With DFT-HSE06, we obtain for Sb on Se's site in zinc-blende ZnSe [F-43m] (charge -1) an interatomic separation r(Sb-Zn) for the 4 Zn atoms closest to Sb of 2.51 Å and a Sb–Zn bond-stretching force constant (4 nearest Zn neighbours) of 7.0 eV/Å².